First-principles data

In₂O₃ with an amorphous structure, In atom (bonded to 6 O; 3.69 Å from the defect) at interstitial H (charge -1; as H on metal; nearest metals In at 1.9 Å, In at 2.8 Å, In at 2.8 Å, In at 3.1 Å and In at 3.5 Å) / LAK on r2SCAN geometries (remark: such values missed their lab check, which had only other elements; a learned potential made the glass; usually not the lowest form at this charge; the sign means little, as η is near 1) / ¹¹⁵In quadrupolar coupling constant C_Q: 72 MHz
a-InGaZnO₄ with 6.9 surface OH sites per nm², band of the Ga-O stretch of O bonded to Ga and Mo (mixed with the symmetric Mo-O stretch of O bonded to Ga and Mo; the lower in wavenumber of 2 such; one mode per cell) at the reacting site after the step O-H* + O-MoO2Cl* → (O)2MoO2* + HCl (earlier: MoO2Cl2 binds at O-H and loses Cl as HCl), cell area 1.2 nm² / rev-vdW-DF2 (remark: such values missed their lab check in r2SCAN+rVV10; one small patch, and a learned potential made the glass; the product may have lower forms) / vibrational frequency in the harmonic approximation: 469 cm⁻¹
amorphous In-Ga-Zn oxide (In:Ga:Zn = 1:1:2), Zn atom (bonded to 4 O; 3.32 Å from the defect) at an O vacancy with one H 3.7 Å away (charge -1; as H on metal; the missing O was bonded to 2 Ga and 1 Zn; the metals nearest to the vacant site are Zn at 1.4 Å, In at 1.9 Å, Zn at 2.3 Å, Ga at 3.0 Å and Zn at 3.3 Å) / DFT-r2SCAN (remark: such values missed their lab check; a learned potential made the glass; metals trap two of the electrons, and in HSE06 such forms are almost never as stable as charge +1) / zinc-67 quadrupolar coupling C_Q: 26.2 MHz / electric-field-gradient (EFG) asymmetry η: 0.70
a-In-Zn-O (cation ratio In:Zn = 1:5), O atom (bonded to 1 In and 3 Zn at 1.95 to 2.29 Å), non-defective cell, melt-quench realization 6 / r2SCAN with semicore states (remark: such values missed their lab check; a learned potential made the glass) / oxygen-17 quadrupolar coupling C_Q: -2.90 MHz
ZrSiO4 [I41/amd], F on O's site, charge 0, spin 1/2, about Cs symmetry, nucleus: Zr with 7 O at 2.06 to 2.28 Å and 1 F at 2.28 Å, 3.91 Å from the atom with the most spin / DFT-HSE06 (remark: not checked against measurements; this charge is never the stable one) / ⁹¹Zr nuclear quadrupole coupling constant (NQCC): -36.1 MHz / EFG asymmetry (V_xx − V_yy)/V_zz: 0.06
clean GaN(10-10) surface, etch step *GaBr + HBr(g) → *GaBr-Br + H (on 1 N), where Br is shared with Ga (HBr splitting its H-Br bond; once the site has reacted with 1 HBr), 0.99 nm² surface cell / HSE06-D3(BJ)//r2SCAN+rVV10 / calculated gap between the highest occupied and lowest unoccupied levels of the thin slab before reaction, including surface states: 2.90 eV / E_HOMO (slab, before reaction, vs. vacuum): -6.81 eV / LUMO level of the slab before the etch step (E_vac = 0): -3.91 eV
the aqueous cleavage of the Si-Sb bond of SiF3-SbH2 (a cluster model of antimony-doped silicon) by HF2⁻, 3 further explicit waters, etchant at 1 mol/L, associative path / ωB97M-V/SMD//B3LYP-D4 (remark: this method missed its lab check) / overall free-energy barrier ΔG‡ (25 °C, largest climb from the reactants or any earlier minimum): 25.4 kJ/mol / log10(k_Eyring/s⁻¹) per bond at 25 °C with 1 mol/L etchant: 8.3 / Eyring log(k_2/M⁻¹ s⁻¹) per bond at 25 °C and infinite dilution: 8.3
monoclinic HfO2 [P21/c], N on O's site next to Y on Hf's site, charge -1, spin 1/2, on the O site with 4 Hf at a mean 2.20 Å, about C1 symmetry, nucleus: Y with 6 O at 2.14 to 2.32 Å and 1 N at 2.45 Å, part of the defect, 2.45 Å from the atom with the most spin / PBEsol on HSE06 geometries (remark: this charge is never the stable one; the isotropic part lacks core polarization) / isotropic part of the ⁸⁹Y hyperfine tensor: -9.61 MHz / A_dip(⁸⁹Y) (A∥ = A_iso + 2A_dip): -5.78 MHz
the gas-phase dissociative ionization e⁻ + VHEt3 → VHEt2⁺ (rearranged) + C2H5 + 2 e⁻ / CCSD(T)//ωB97X-D3(BJ) (remark: not checked against measurements; some of this molecule's thresholds have a large triples correction; a ground state's spin is unsure) / thermodynamic threshold (T = 0 K): 8.68 eV
β-Si₃N₄, complex of a P atom occupying a Si lattice site and a P atom occupying a Si lattice site, net spin moment: 1 μB for charge -1, 0 μB for charge -2 / DD-r2SCAN (remark: it has rearranged away from the named sites; one charge is never the lowest (negative U)) / mass-weighted atomic displacement between the relaxed -1 and -2 charge states: 2.13 amu^½ Å / maximum displacement of any atom between the q = -1 and q = -2 geometries: 0.26 Å
C diffusion along the Cu(111)/W(110) coincidence interface, 10:8 interface supercell, azimuthal rotation 5.3°, misfit strain of -0.3% and -2.3% taken up by W / RPBE (remark: the same calculation in r2SCAN missed its lab check; an idealized interface) / E(substitutional C) − E(most stable C state there): 0.83 eV / relative stability of the C interstitial (energy above the lowest-energy C state there): 0.00 eV
Co [Fm-3m], free-standing 1.84 nm thick (110) film, 15 atomic layers, 300 K, current along [1-10] / RPBE on rescaled PBEsol geometries (remark: not checked against measurements; a lower magnetic state may have been missed) / ballistic conductance per unit width G/W: 31.5 G₀/nm / Sharvin conductance per unit cross section G_Sh/A: 1.30 ×10¹⁵ S/m² / ballistic G/A as a fraction of the bulk value: 0.813 / σ/σ_bulk (same constant τ): 0.805 / majority-spin fraction of the ballistic conductance: 41 %
reaction of adsorbed NH₃ with adsorbed F to give adsorbed NH₂ and adsorbed HF on Mo(321) pre-covered with 10.8 F atoms per nm², surface cell area 1.11 nm² / harmonic transition-state theory on optB88-vdW//rev-vdW-DF2 (remark: the same calculation in rev-vdW-DF2 missed its lab check on clean surfaces' barriers; a lower minimum lies just before the saddle) / log10 of the forward rate constant in site⁻¹ s⁻¹ at 200 °C and unit coverages: 2.8 / log10 of the forward rate constant in site⁻¹ s⁻¹ at 300 °C and unit coverages: 4.5 / log10 of the forward rate constant in site⁻¹ s⁻¹ at 400 °C and unit coverages: 5.7
O diffusion along the Σ13 (510)[001] symmetric tilt grain boundary in fcc Cu / DFT-r2SCAN (remark: this method missed its lab check) / E_m of interstitial O along [001]: 0.38 eV / E_m of interstitial O along [1-50]: 1.48 eV
amorphous In-Ga-Zn-O (In:Ga:Zn = 2:2:1), O atom (bonded to 2 In and 1 Ga; 3.46 Å from the defect) at interstitial H (charge -1; as a hydroxyl; nearest metals In at 2.6 Å, Ga at 2.7 Å, In at 2.8 Å, Ga at 2.8 Å and In at 2.8 Å) / DFT-r2SCAN (remark: not checked against measurements; a learned potential made the glass; metals trap two of the electrons, and in HSE06 such forms are almost never as stable as charge +1; includes a lasting rearrangement of the glass; without the cell's charged background, about 0.2 eV higher per unit of positive charge; with the core hole its sign may differ) / O 1s binding energy shift without final-state effects, relative to the O average in the defect-free film: -0.43 eV / O 1s binding energy shift without final-state effects, relative to the same atom in the absence of the defect: -0.60 eV
antiparallel bilayer of CdI2-type ZnBr2 on SnSe2 in AbC CbA stacking, sites labeled bottom to top, uppercase for anions and lowercase for cations, strained to the same lattice parameter / r2SCAN+rVV10 (remark: not checked against measurements) / total energy relative to the AbC AcB stacking: 63.08 meV per unit cell / perpendicular distance between facing atomic planes of neighbouring layers: 3.888 Å / electrostatic potential jump from the vacuum below to the vacuum above: 39.9 mV